Computed values

DFT-r2SCAN predicts that Ag3Sn (space group Pmmn) (D0a structure, axes b < c < a, in shear on (001) along [010], other stresses relaxed) has a distance between the Ag-Sn neighbours that the load stretches most (at 12.2% shear strain) of 3.307 Å, a distance between the Ag-Sn neighbours that the load stretches most (at 13.1% shear strain) of 3.345 Å and a distance between the Ag-Sn neighbours that the load stretches most (at 14% shear strain) of 3.393 Å.